DFT results

* LaMgAu2Al2 (P-3m1): r2SCAN meta-GGA interband ε2 (3 eV) 12, interband ε2 (5 eV) 8.8
* Mg7Pd2In2 (Immm): r2SCAN meta-GGA interband ε2 (0.5 eV) 61, interband ε2 (0.75 eV) 51, interband ε2 (1 eV) 32, interband ε2 (1.25 eV) 25, interband ε2 (1.5 eV) 21, interband ε2 (2 eV) 24
* Cu$_{2}$Mg$_{2}$Si (C2/c, No. 15): r2SCAN meta-GGA interband ε2 (0.5 eV) 74, interband ε2 (0.75 eV) 52, interband ε2 (1 eV) 38, interband ε2 (1.25 eV) 36, interband ε2 (1.5 eV) 30, interband ε2 (2 eV) 24
* NbVC (P3m1): r2SCAN meta-GGA interband ε2 (3 eV) 21, interband ε2 (5 eV) 10
* Co$_{2}$VTi (P4/mmm, No. 123): r2SCAN meta-GGA interband ε2 (0.5 eV) 48, interband ε2 (0.75 eV) 24, interband ε2 (1 eV) 20, interband ε2 (1.25 eV) 18, interband ε2 (1.5 eV) 23, interband ε2 (2 eV) 22
* Ga$_{2}$ZnAg$_{5}$ (Immm, No. 71): r2SCAN meta-GGA interband ε2 (3 eV) 7.2, interband ε2 (5 eV) 3.2
* Ta$_{2}$TiC$_{3}$ (Immm, No. 71): r2SCAN meta-GGA interband ε2 (0.5 eV) 35, interband ε2 (0.75 eV) 15, interband ε2 (1 eV) 9.7, interband ε2 (1.25 eV) 8.1, interband ε2 (1.5 eV) 8.0, interband ε2 (2 eV) 7.6
* NbCuS$_{3}$ (Cmcm, No. 63): r2SCAN meta-GGA interband ε2 (0.5 eV) 6.3, interband ε2 (0.75 eV) 4.6, interband ε2 (1 eV) 6.3, interband ε2 (1.25 eV) 7.6, interband ε2 (1.5 eV) 9.9, interband ε2 (2 eV) 12